Calculated properties

LuSbO₄ (P2/c, #13); AM05 (remark: doubtful); hole effective mass (harmonic mean over directions): 2.622 m_e
Na₂TiF₆ (P6̄2m, #189); BLYP (remark: doubtful); hole effective mass (harmonic mean over directions): 6.006 m_e